Simulation summary

When Pt₄NiAl₄Co (Amm2, #38) is calculated with DFT (r2SCAN) (remark: doubtful: the cell and its end members may not have kept one structure), the energy of mixing from Pt4NiAl5 and Pt4NiCo5 in the Cmmm structure is -36.47 meV/atom.